First-principles data

DFT-PBEsol gives a neutral Vac_O center (site 1 of 2) in Ba2MnReO6 (space group I4/mmm) (30-atom cell, from the pure elements) (remark: doubtful) a ΔE_f of 4.50 eV.